Computed values

Q: What does PET-OMat-S (machine-learned potential) give for Ag2Y (Fd-3m) (on the lattice of Li2Y)?
A: The longitudinal speed of sound in a polycrystal is 2.896 km/s, the transverse speed of sound in a polycrystal is 1.288 km/s and the elastic Debye temperature is 150.4 K.